We ran r2SCAN on Ru at the Σ5 (310)[001] symmetric tilt grain boundary in fcc Ir (substituting on the most compressed Ir site, one solute atom per 0.94 nm²) (remark: this method missed its lab check) and found that its dopant or impurity segregation energy, bulk Ir substitutional site as zero (negative if trapped) is -0.07 eV.